We ran PBE+D3(BJ) on zinc germanium dinitride (ZnGeN2) in R3m (on the lattice of ZnSiN2) and found that its mean distance to the nearest neighbour is 1.827 Å and its mean distance from the Ge site to its first shell of neighbours is 1.745 Å.